formula	case	theory	shortest adsorbate–surface N–Zn distance [Å]	maximum adsorption-induced Si–N bond length change [Å]	maximum adsorption-induced C–N bond length change [Å]	maximum adsorption-induced Si–C bond length change [Å]
SiMe3(NMe2) adsorbed on bare zinc-blende ZnS(110)	coverage 0.82 per nm², intact	r2SCAN+rVV10	2.14	0.084	0.035	-0.016